{"formula": "monoclinic HfO2", "sg": "P21/c", "case": "Ca on Hf's site next to interstitial Cu, charge +2, spin 1/2, about C1 symmetry, nucleus: Cu with 4 O at 1.80 to 1.83 Å, 1 Ca at 2.56 Å and 1 Hf at 2.60 Å, part of the defect, 3.86 Å from the atom with the most spin", "xc": "r2SCAN on HSE06 geometries", "remark": "not checked against measurements", "⁶³Cu NQCC (eQV_zz/h) [MHz]": 49.9}
{"formula": "B4 ZnO", "case": "interstitial lithium next to a copper-for-zinc substitution, charge +1, spin 1/2, about C1 symmetry, nucleus: Cu with 4 O at 1.87 to 2.29 Å and 1 Li at 2.41 Å, part of the defect and with the most spin", "xc": "PBEsol on HSE06 geometries", "remark": "not checked against measurements", "⁶³Cu NQCC (eQV_zz/h) [MHz]": 56.5}